hydroxylated α-Al₂O₃(11̄02) with 4.1 terminal and 4.1 bridging OH per nm², etch step HBr(g) → Br (on 1 Al) + H (on 1 O) (HBr splitting its H-Br bond, starting over Al and O), computational cell spanning 1.22 nm² in the surface plane by RPBE//r²SCAN+rVV10 (remark: not checked against measurements) -> ΔE_rxn from isolated reactants to product -0.92 eV
Ge(111):H (one H atop each top-layer Ge atom) at an added H coverage of 4.8 per nm², simulation cell with a 1.25 nm² cross-section parallel to the surface by r²SCAN+rVV10 (remark: a rebuilt layer, which a real surface needn't reach) -> ⟨q_Bader⟩, added H, CN_Ge = 1 -0.31 e, mean H-Ge bond length for added H bonded to 1 Ge 1.527 Å
cleavage of the Si–N bond of the silicon nitride cluster model Si(NH₂)₂(OH)-NHSiH₃ by H₃PO₄ in aqueous solution, associative pathway, 6 additional explicit waters, etchant concentration 1 mol/L by r²SCAN-D4/SMD//B3LYP-D4 (remark: this method missed its lab check; the change with temperature is unreliable; probably overstates the barrier, as another protonated group would leave first; another path, with a much lower barrier, may be taken instead; ωB97M-V's Si-N barriers are far below those from measured etch rates) -> lg(k/s⁻¹) per bond from Eyring theory at 80 °C and c(etchant) = 1 mol/L 6.2, lg(k/s⁻¹) per bond from Eyring theory at 160 °C and c(etchant) = 1 mol/L 7.6
monoclinic HfO₂, Y atom occupying a Hf lattice site neighboring an Y atom occupying a Hf lattice site, charge -1, spin 1/2, about C1 symmetry, nucleus: O with 2 Hf at 1.99 to 2.12 Å and 1 Y at 2.17 Å, 2.9 Å from the atom with the most spin by r²SCAN on HSE06 geometries (remark: a lower, rearranged state exists) -> ¹⁷O quadrupolar coupling constant CQ -1.33 MHz, atomic spin population (Voronoi partitioning) 0.042 electrons